With r2SCAN meta-GGA, we obtain for Na-doped polar orthorhombic ZrO2 (Pca2₁) with Na on 6.25% of cation sites and charge-compensating vacancies on 4.69% of O sites (0 GPa, Zr30Na2O61 quasirandom supercell, single configuration, single domain, 1-axis on the long axis, 3-axis on the polarization vector as defined from cubic fluorite) (remark: not checked against measurements) an elastic constant C44 of 68 GPa, an elastic constant C55 of 65 GPa and an elastic constant C66 of 89 GPa.
With r2SCAN meta-GGA, we obtain for an Al vacancy near the interface of Al2O3 on Al0.25Ga0.75N(0001) (6.0 Å into the Al0.25Ga0.75N from interface 1, the Ga face, (0001), of Al0.25Ga0.75N against Al2O3, at a site bonded to 4 N) (remark: one site in one model; shallow levels aren't counted; the defect moves or rebonds away from this site) a stable charge with the Fermi level at the VBM of Al0.25Ga0.75N of 3 e and a stable charge with the Fermi level at the CBM of Al0.25Ga0.75N of -3 e.
Calculations on an B atom dissolved interstitially in amorphous Ta75Si25 (largest-void insertion with ionic relaxation, mean of the per-site values) with PBEsol on r²SCAN geometries (remark: not checked against measurements; a learned potential made the glass) yield a solution energy (against bulk B) of -0.74 eV.
Calculations on a C atom (in C10H26MoN3O; bonded to 3 H and C; one of 6 alike) of the adsorbed product of the step O-Mo(NtBu)2(NMe2)* + H2O → O-Mo(NtBu)(NHtBu)(NMe2)(OH)* (earlier: Mo(NtBu)2(NMe2)2 binds at O-H and loses NMe2 as HNMe2) on α-cristobalite SiO2(101) surface with 4.9 single silanol groups per nm² (surface coverage 0.61 nm⁻²) with r²SCAN ΔSCF on r²SCAN+rVV10 geometries (remark: its lab check passed, but had no case like this; the product may have lower forms) yield a core-level C 1s binding energy (from the vacuum level of the adsorbate-free surface, calibrated to one measured line) of 290.48 eV.
Calculations on ZrO2 + 18.8 at.% Tb (cation basis), orthorhombic Pbca, antipolar, with 4.69% of O sites empty to balance the dopant charge (stress-free, Zr26Tb6O61 SQS supercell, one configuration) with DFT (PBEsol) (remark: not checked against measurements; the polar phase is strongly distorted; a more distorted form of the stress-free polar phase is lower; the antipolar phase is strongly distorted; a more distorted form of the stress-free antipolar phase is lower) yield an energy relative to the polar Pca21 phase of -10.5 meV per formula unit.
Calculations on an S atom (bonded to 2 O, and to Si of the surface) of intact adsorbed SO2 on clean C54-TiSi2(001) slab (surface coverage 0.64 nm⁻²) with r²SCAN+rVV10 (remark: the thin slab distorts; the surface is metastable, as it has a lower form; at best metastable, as a reacted form is lower) yield a shortest bond length S-O of 1.55 Å, a longest bond length S-O of 1.65 Å, a bond length S-Si (to the surface) of 2.34 Å and a height above the adsorbate-free surface's top heavy atom of 2.0 Å.
With r²SCAN ΔSCF, we obtain for an O atom (neighbours Zn at 1.89 Å (which has 3 O), Zn at 1.94 Å (4 O), Zn at 1.98 Å (4 O), Zn at 2.00 Å (4 O); 3.04 Å from the defect) at an O vacancy (charge +2; the missing O was bonded to 1 In and 3 Zn; nearest metals Zn at 2.4 Å, Zn at 2.5 Å, Zn at 2.7 Å, Zn at 3.1 Å and In at 3.1 Å) in amorphous In-Zn-O with In:Zn = 1:5 (remark: not checked against measurements; a learned potential made the glass; includes a lasting rearrangement of the glass; without the cell's charged background, about 0.2 eV higher per unit of positive charge) a core-level O 1s binding-energy shift (relative to its element's mean in the defect-free film) of 0.48 eV.
With ωB97M-V//ωB97X-D3(BJ), we obtain for the gas-phase protolysis SiH2I2 + PH3 → PH2SiH2I + HI (remark: this method missed its lab check on activation energies) an activation enthalpy at 298 K (from separated reactants, singlet path) of 115.9 kJ/mol.
Calculations on an O atom (neighbours Ga at 1.86 Å (which has 5 O), Ga at 1.88 Å (4 O), Ga at 2.01 Å (4 O); 2.1 Å from the defect) at an O vacancy (charge +2; the missing O was bonded to 3 Ga; nearest metals Ga at 1.9 Å, Ga at 2.2 Å, Ga at 2.9 Å, Ga at 3.0 Å and Ga at 3.2 Å) in amorphous Ga2O3 with HSE06 ΔSCF on r²SCAN geometries (remark: not checked against measurements; a learned potential made the glass; includes a lasting rearrangement of the glass; without the cell's charged background, about 0.2 eV higher per unit of positive charge) yield a core-level O 1s binding-energy shift (relative to its element's mean in the defect-free film) of 0.69 eV.
Calculations on Ga on Mg's site next to a vacancy of Mg in MgO [Fm-3m] (charge -1, atom: O with 1 Ga at 1.96 Å and 4 Mg at 2.00 to 2.15 Å, 2.0 Å from the defect) with HSE06 ΔSCF on r²SCAN geometries (remark: such values missed their lab check) yield a core-level O 1s binding-energy shift (relative to the perfect crystal) of -0.48 eV.
With r²SCAN+rVV10//rev-vdW-DF2, we obtain for the reaction CH3CH(CH3)OH* → CH3CH(CH3)O* + H* on Mo(110) precovered with 1.1 PhMe per nm² (1.75 nm² cell) (remark: the same calculation in rev-vdW-DF2 missed its lab check on clean surfaces' barriers; any barrier to entering the layer is left out) an energy of the transition state relative to the gas-phase reactant of -0.81 eV.
With HSE06 hybrid DFT, we obtain for a substitutional O atom next to a substitutional Mg atom (O_{C}–Mg_{C}) in carbon [Fd-3m] (charge -1, spin 1/2, about Cs symmetry, nucleus: O with 2 C at 1.42 Å and 1 Mg at 1.75 Å, part of the defect, 2.06 Å from the atom with the most spin) an isotropic ¹⁷O hyperfine coupling a of -193 MHz, an axial ¹⁷O hyperfine coupling b (A∥ = a + 2b) of -13.0 MHz, a quadrupole coupling eQVzz/h of ¹⁷O of -12.5 MHz, a field-gradient asymmetry η of 0.65, a net spin on the atom (in its Voronoi cell) of 0.090 electrons and a net s spin on the atom (in its PAW sphere) of 0.020 electrons.
Calculations on the (10-10) surface of Pd2Si [P-62m] (Fe2P-type structure, 16.8 Å slab, relaxed in the 1×1 cell, cut between atomic planes 1.49 Å apart, with Pd and Si outermost on one side and Pd on the other, on the side cut with Pd and Si outermost, for the Si atom 1.86 Å below the outermost atom) with r2SCAN meta-GGA (remark: may depend on the slab's thickness; the slab may have begun to change phase, so it may depend on the thickness) yield an outward displacement from the bulk site of 0.05 Å, a lateral displacement from the bulk site of 0.11 Å, a Bader charge of 0.92 e and a shortest Si-Pd distance of 2.396 Å.
Calculations on a Sc substitutional on Ge (Sc_{Ge}) in argutite (germanium(IV) oxide) (charge -1, atom: Ge with 6 O at 1.84 to 1.93 Å, 2.9 Å from the defect) with PBEsol ΔSCF on r²SCAN geometries (remark: such values missed their lab check) yield a core-level Ge 2p binding-energy shift (relative to the perfect crystal) of -0.49 eV.
With harmonic transition-state theory on rev-vdW-DF2, we obtain for the reaction SiH2Cl2* → SiH2Cl* + Cl* on Ru/Si-terminated CsCl-type RuSi(110) precovered with 12.3 O per nm² (0.97 nm² cell) (remark: this method missed its lab check on clean surfaces' barriers; the surface itself rearranges; it may split as it lands; the layer has a lower arrangement that the search missed; the layer rearranges into a higher form than its reference, and a lower one may exist; the search may have missed a lower arrangement of the layer; may include a further rebuilding of the surface; only an estimate, as no saddle converged) a log10 of the forward rate constant in s⁻¹ (200 °C) of -9.4, a log10 of the forward rate constant in s⁻¹ (300 °C) of -5.7 and a log10 of the forward rate constant in s⁻¹ (400 °C) of -3.0.
Calculations on Ir on Mg's site in MgZnO2 [Pmc21] (an ordered alloy) with r²SCAN with HSE06 band edges yield a zero phonon line (electron capture at charge +2) of 2.15 eV, a relaxation energy (electron capture at charge +2) of 0.98 eV, a mean phonon energy (electron capture at charge +2) of 69 meV, a lower bound on the Huang Rhys factor (electron capture at charge +2) of 14.1, a classical barrier to nonradiative capture (electron capture at charge +2) of 0.35 eV and an emission width at 300 K (electron capture at charge +2) of 0.66 eV.
With LAK on r²SCAN geometries, we obtain for an O atom (bonded to 1 Ga and 2 Zn; to 2 Ga and 1 Zn without the defect; 2.79 Å from the defect) at interstitial H (charge -1; as H on metal; nearest metals Ga at 1.6 Å, Ga at 2.5 Å, Zn at 2.7 Å, Ga at 2.8 Å and Zn at 3.0 Å) in amorphous Ga-Zn-O with Ga:Zn = 1:1 (remark: such values missed their lab check; a learned potential made the glass; usually not the lowest form at this charge; includes a lasting rearrangement of the glass) a quadrupole coupling C_Q of ¹⁷O of -4.88 MHz.
Calculations on interstitial Sb diffusion in Ta2AlC [P63/mmc] with r2SCAN meta-GGA yield a magnetic moment of Sb (at the transition state) of 0 μB, a relaxation volume (at the transition state) of 19.8 Å³, a shortest Sb-Al distance (at the transition state) of 2.64 Å and a shortest Sb-Ta distance (at the transition state) of 2.69 Å.
Calculations on substitutional B on a Si site at the C54 TiSi2(001)/bcc Ta(110) coincidence interface (area per solute atom 1.18 nm², surface unit cell ratio 6:15, rotation angle 10.7°, Ta strain 1.6% and 0.2%, axis convention a < b < c) with DFT (PBEsol) (remark: not checked against measurements; an idealized interface, with no sites tried inside the Ta; may depend strongly on the coverage) yield a segregation energy from a substitutional site in bulk TiSi2 (negative if bound) (most stable site) of -1.61 eV.
Calculations on free-standing h-BN monolayer with one B vacancy and one In adatom, at 4% biaxial tensile strain (adsorption configuration, supercell of 71 atoms excluding the adatom) with r²SCAN+rVV10 yield a highest filled level relative to the vacuum (on the atom's side) of -5.83 eV and a lowest empty level relative to the vacuum (on the atom's side) of -3.16 eV.
With optB88-vdW//rev-vdW-DF2, we obtain for the reaction SiH2I2* → SiH2I* + I* on Si-terminated MnP-type RhSi(011) (axes b < a < c) precovered with 4.4 CH2CHCH2 per nm² (surface cell area 1.58 nm²) (remark: the same calculation in rev-vdW-DF2 missed its lab check on clean surfaces' barriers; the layer rearranges into a higher form than its reference, and a lower one may exist; a lower path may have been missed; the saddle is mainly another motion than the bond's breaking) an activation barrier from the adsorbed reactant of 2.26 eV, a reverse activation barrier from the separately adsorbed products of 2.34 eV and an energy of the transition state relative to the gas-phase reactant of 1.62 eV.
With LAK on r²SCAN geometries, we obtain for an In atom (bonded to 5 O; 2.74 Å from the defect) at an O vacancy holding two H (charge 0; as one H on metal and a hydroxyl; the missing O was bonded to 2 In and 1 Ga; nearest metals Ga at 1.9 Å, In at 2.3 Å, In at 2.5 Å, Zn at 3.2 Å and Zn at 3.8 Å) in a-In–Ga–Zn–O with cation ratio In:Ga:Zn = 5:1:6 (remark: such values missed their lab check, which had only other elements; a learned potential made the glass; it may ionize in a larger cell) a quadrupole coupling C_Q of ¹¹⁵In of 185 MHz.
With r2SCAN meta-GGA, we obtain for a-InGaZnO4:F_i (remark: a learned potential made the glass; not checked against measurements; a lower hop is often missed; one hop doesn't show how mobile it is) a standard deviation over sites of the lowest single-hop barrier (charge -1, F moves to another place) of 0.35 eV.
With r²SCAN on r²SCAN+rVV10 geometries, we obtain for an I atom (bonded to Al of the surface) of reacted SiH2I2 (split into H2ISi (on Al and N) and I (on Al)) on clean AlN(10-10) surface (surface coverage 1.08 nm⁻²) (remark: other products may be lower) a Bader charge of I (ground state) of -0.68 e, a Bader charge of I (with the core hole, counting its charge) of 0.03 e and an adsorbate's gain of Bader electrons with the core hole (which overstates the charge transfer) of 0.20.